We ran r2SCAN+rVV10 on a 5-atom Ru cluster on a free monolayer of MoS2, with one top S in 16 missing (lowest form found, unreacted with the surface) (remark: this method missed its lab check; each separated part has a vacancy of its own) and found that its per-atom dissociation energy of the supported cluster into isolated adatoms is -0.42 eV and its dissociation energy into adsorbed 3-atom and 2-atom clusters is 0.45 eV. We ran r2SCAN+rVV10 on a cluster of 3 Ta atoms on the bare TaC(100) surface (best structure from the search, no reaction with the substrate) (remark: this method missed its lab check; rests on an intact structure that is metastable against reacting with the surface) and found that its per-atom dissociation energy of the supported cluster into isolated adatoms is 1.18 eV, its energy required to detach a single atom from the cluster onto the bare surface as an isolated adatom is 1.66 eV, its formation energy per metal atom (reference: bulk metal) is 1.90 eV and its Eb = (E_slab + n E_atom − E_cluster/slab)/n is 6.41 eV. When Bi_4 cluster on the clean distorted cubic TaN(100) surface (best structure from the search, no reaction with the substrate) is calculated with r2SCAN+rVV10 (remark: this method missed its lab check; the slab's magnetism may be an artefact; a soft, vacancy-free slab, unlike the real crystal), the per-atom dissociation energy of the supported cluster into isolated adatoms is 0.39 eV, the energy required to detach a single atom from the cluster onto the bare surface as an isolated adatom is 0.48 eV, the Eb = (E_slab + n E_atom − E_cluster/slab)/n is 3.09 eV and the dissociation energy into adsorbed 2-atom and 2-atom clusters is 0.41 eV. We ran PBEsol on Ag3/H-Si(111), with one H on every top Si atom (best structure from the search, no reaction with the substrate) (remark: the same calculation in r2SCAN+rVV10 missed its lab check) and found that its per-atom dissociation energy of the supported cluster into isolated adatoms is 0.65 eV, its energy required to detach a single atom from the cluster onto the bare surface as an isolated adatom is 1.04 eV, its formation energy per metal atom (reference: bulk metal) is 1.51 eV and its Eb = (E_slab + n E_atom − E_cluster/slab)/n is 1.58 eV. We ran r2SCAN+rVV10 on a 3-atom Pd cluster on Co(0001) (lowest form found, unreacted with the surface) (remark: this method missed its lab check) and found that its per-atom dissociation energy of the supported cluster into isolated adatoms is 0.27 eV, its energy required to detach a single atom from the cluster onto the bare surface as an isolated adatom is 0.49 eV and its Eb = (E_slab + n E_atom − E_cluster/slab)/n is 4.16 eV. When cobalt cluster (n = 2) on a monolayer WS2 support (best structure from the search, no reaction with the substrate) is calculated with HSE06+D3(BJ)//r2SCAN+rVV10 (remark: the same calculation in r2SCAN+rVV10 missed its lab check; rests on an intact structure that is metastable against reacting with the surface), the per-atom dissociation energy of the supported cluster into isolated adatoms is 0.24 eV, the energy required to detach a single atom from the cluster onto the bare surface as an isolated adatom is 0.49 eV and the Eb = (E_slab + n E_atom − E_cluster/slab)/n is 1.46 eV. We ran rev-vdW-DF2 on Pt_4 on clean α-Al2O3(0001) (best structure from the search, no reaction with the substrate) (remark: the same calculation in r2SCAN+rVV10 missed its lab check; the flat form isn't level) and found that its per-atom dissociation energy of the supported cluster into isolated adatoms is 1.63 eV, its energy required to detach a single atom from the cluster onto the bare surface as an isolated adatom is 2.52 eV, its formation energy per metal atom (reference: bulk metal) is 1.84 eV and its dissociation energy into adsorbed 2-atom and 2-atom clusters is 2.91 eV. When a 6-atom Ir cluster on bare TiC(100) (lowest form found, unreacted with the surface) is calculated with PBEsol (remark: the same calculation in r2SCAN+rVV10 missed its lab check; a larger cell may hold a lower, longer shape), the per-atom dissociation energy of the supported cluster into isolated adatoms is 1.22 eV, the formation energy per metal atom (reference: bulk metal) is 1.21 eV, the Eb = (E_slab + n E_atom − E_cluster/slab)/n is 7.17 eV, the dissociation energy into adsorbed 4-atom and 2-atom clusters is 2.52 eV and the dissociation energy into adsorbed 3-atom and 3-atom clusters is 2.30 eV. When 4-atom tin cluster on the (100) surface of copper (best structure from the search, no reaction with the substrate) is calculated with r2SCAN+rVV10 (remark: this method missed its lab check), the per-atom dissociation energy of the supported cluster into isolated adatoms is 0.16 eV, the energy required to detach a single atom from the cluster onto the bare surface as an isolated adatom is 0.27 eV, the Eb = (E_slab + n E_atom − E_cluster/slab)/n is 4.18 eV and the dissociation energy into adsorbed 2-atom and 2-atom clusters is 0.37 eV. When a 4-atom Mo cluster on TiN(111) terminated by a complete O layer at the positions of the next N layer (best structure from the search, no reaction with the substrate) is calculated with RPBE (remark: the same calculation in r2SCAN+rVV10 missed its lab check; an idealized termination), the per-atom dissociation energy of the supported cluster into isolated adatoms is 0.69 eV, the energy required to detach a single atom from the cluster onto the bare surface as an isolated adatom is 1.20 eV, the formation energy per metal atom (reference: bulk metal) is 2.45 eV, the Eb = (E_slab + n E_atom − E_cluster/slab)/n is 3.20 eV and the dissociation energy into adsorbed 2-atom and 2-atom clusters is 2.24 eV. When tungsten cluster (n = 5) on a monolayer MoTe2 support (best structure from the search, no reaction with the substrate) is calculated with r2SCAN+rVV10 (remark: this method missed its lab check; an atom lies within the surface; includes the cost of raising sunken adatoms to the surface; rests on an intact structure that is metastable against reacting with the surface), the per-atom dissociation energy of the supported cluster into isolated adatoms is -0.32 eV and the energy required to detach a single atom from the cluster onto the bare surface as an isolated adatom is 0.96 eV. We ran PBEsol on a cluster of 5 Al atoms on the bare InP(110) surface (best structure from the search, no reaction with the substrate) (remark: the same calculation in r2SCAN+rVV10 missed its lab check; may include a change of the surface itself; rests on an intact structure that is metastable against reacting with the surface; the flat form isn't level) and found that its per-atom dissociation energy of the supported cluster into isolated adatoms is 0.44 eV, its energy required to detach a single atom from the cluster onto the bare surface as an isolated adatom is 0.49 eV, its formation energy per metal atom (reference: bulk metal) is 0.68 eV, its Eb = (E_slab + n E_atom − E_cluster/slab)/n is 3.13 eV and its dissociation energy into adsorbed 3-atom and 2-atom clusters is 1.04 eV. When a cluster of 4 Ti atoms on the bare GaN(10-10) surface (best structure from the search, no reaction with the substrate) is calculated with PBEsol (remark: the same calculation in r2SCAN+rVV10 missed its lab check; a much lower form may have been missed; rests on an intact structure that is metastable against reacting with the surface; the flat form isn't level), the per-atom dissociation energy of the supported cluster into isolated adatoms is 0.15 eV, the energy required to detach a single atom from the cluster onto the bare surface as an isolated adatom is 0.13 eV, the formation energy per metal atom (reference: bulk metal) is 0.71 eV and the Eb = (E_slab + n E_atom − E_cluster/slab)/n is 5.11 eV. We ran RPBE on 2-atom cobalt cluster on the (111) surface of aluminum (best structure from the search, no reaction with the substrate) (remark: the same calculation in r2SCAN+rVV10 missed its lab check) and found that its per-atom dissociation energy of the supported cluster into isolated adatoms is 0.24 eV, its energy required to detach a single atom from the cluster onto the bare surface as an isolated adatom is 0.47 eV, its formation energy per metal atom (reference: bulk metal) is 0.99 eV and its Eb = (E_slab + n E_atom − E_cluster/slab)/n is 3.36 eV. We ran r2SCAN+rVV10 on a 3-atom Ru cluster on Ta(110) (lowest form found, unreacted with the surface) (remark: this method missed its lab check) and found that its per-atom dissociation energy of the supported cluster into isolated adatoms is -0.13 eV, its energy required to detach a single atom from the cluster onto the bare surface as an isolated adatom is -0.14 eV, its formation energy per metal atom (reference: bulk metal) is -0.10 eV and its Eb = (E_slab + n E_atom − E_cluster/slab)/n is 6.77 eV. When a 4-atom W cluster on α-cristobalite SiO2(101) with 4.9 NH2 per nm² (lowest form found, unreacted with the surface) is calculated with HSE06+D3(BJ)//r2SCAN+rVV10 (remark: the same calculation in r2SCAN+rVV10 missed its lab check; may include a change of the surface itself; rests on an intact structure that is metastable against reacting with the surface; the surface is metastable, as it has a lower form; the flat form isn't level), the per-atom dissociation energy of the supported cluster into isolated adatoms is 3.01 eV, the Eb = (E_slab + n E_atom − E_cluster/slab)/n is 4.02 eV and the dissociation energy into adsorbed 2-atom and 2-atom clusters is 5.00 eV. We ran PBEsol on Mo_4/Gr (best structure from the search, no reaction with the substrate) (remark: the same calculation in r2SCAN+rVV10 missed its lab check) and found that its per-atom dissociation energy of the supported cluster into isolated adatoms is 3.34 eV, its energy required to detach a single atom from the cluster onto the bare surface as an isolated adatom is 4.71 eV, its formation energy per metal atom (reference: bulk metal) is 3.38 eV, its Eb = (E_slab + n E_atom − E_cluster/slab)/n is 3.74 eV and its dissociation energy into adsorbed 2-atom and 2-atom clusters is 4.48 eV. When a 4-atom Pt cluster on bare ZrN(100) (lowest form found, unreacted with the surface) is calculated with RPBE (remark: the same calculation in r2SCAN+rVV10 missed its lab check), the per-atom dissociation energy of the supported cluster into isolated adatoms is 0.28 eV, the formation energy per metal atom (reference: bulk metal) is 0.18 eV, the Eb = (E_slab + n E_atom − E_cluster/slab)/n is 4.65 eV and the dissociation energy into adsorbed 2-atom and 2-atom clusters is 1.01 eV. We ran PBEsol on a 3-atom Ti cluster on bare WC(0001), ending in W (lowest form found, unreacted with the surface) (remark: the same calculation in r2SCAN+rVV10 missed its lab check) and found that its per-atom dissociation energy of the supported cluster into isolated adatoms is 0.40 eV, its energy required to detach a single atom from the cluster onto the bare surface as an isolated adatom is 1.00 eV, its formation energy per metal atom (reference: bulk metal) is 0.25 eV and its Eb = (E_slab + n E_atom − E_cluster/slab)/n is 5.57 eV. When 2-atom ruthenium cluster on the (0001) surface of titanium (best structure from the search, no reaction with the substrate) is calculated with r2SCAN+rVV10 (remark: this method missed its lab check; the slab's magnetism may be an artefact), the per-atom dissociation energy of the supported cluster into isolated adatoms is 0.11 eV, the energy required to detach a single atom from the cluster onto the bare surface as an isolated adatom is 0.21 eV, the formation energy per metal atom (reference: bulk metal) is 0.11 eV and the Eb = (E_slab + n E_atom − E_cluster/slab)/n is 6.56 eV. When a 2-atom Ru cluster on bare AlN(10-10) (lowest form found, unreacted with the surface) is calculated with rev-vdW-DF2 (remark: the same calculation in r2SCAN+rVV10 missed its lab check), the per-atom dissociation energy of the supported cluster into isolated adatoms is 0.93 eV, the energy required to detach a single atom from the cluster onto the bare surface as an isolated adatom is 1.86 eV, the formation energy per metal atom (reference: bulk metal) is 2.66 eV and the Eb = (E_slab + n E_atom − E_cluster/slab)/n is 4.49 eV. We ran PBEsol on Ir_3 on bare β-Mo2N-type tetragonal W2N(001) (most stable structure found, including reactions with the surface) (remark: the same calculation in r2SCAN+rVV10 missed its lab check; it reacts with the surface, and a lower structure may well be missing; the surface is metastable, as it has a lower form) and found that its per-atom dissociation energy of the supported cluster into isolated adatoms is 0.19 eV, its formation energy per metal atom (reference: bulk metal) is -0.08 eV and its Eb = (E_slab + n E_atom − E_cluster/slab)/n is 8.46 eV. When a 3-atom Ru cluster on Ru(0001), with a quarter layer of O in hcp hollows (2×2) (lowest form found, including any reaction with the surface) is calculated with r2SCAN+rVV10 (remark: this method missed its lab check; it reacts with the surface, and a lower structure may well be missing; the slab's magnetism may be an artefact), the per-atom dissociation energy of the supported cluster into isolated adatoms is 1.23 eV, the formation energy per metal atom (reference: bulk metal) is 1.18 eV and the Eb = (E_slab + n E_atom − E_cluster/slab)/n is 5.49 eV. When a 6-atom Cu cluster on bare β-Si3N4(0001) (best structure from the search, no reaction with the substrate) is calculated with PBEsol (remark: the same calculation in r2SCAN+rVV10 missed its lab check; the surface is metastable, as it has a lower form), the per-atom dissociation energy of the supported cluster into isolated adatoms is 0.22 eV, the formation energy per metal atom (reference: bulk metal) is 0.25 eV, the Eb = (E_slab + n E_atom − E_cluster/slab)/n is 3.82 eV, the dissociation energy into adsorbed 4-atom and 2-atom clusters is 0.28 eV and the dissociation energy into adsorbed 3-atom and 3-atom clusters is 0.77 eV.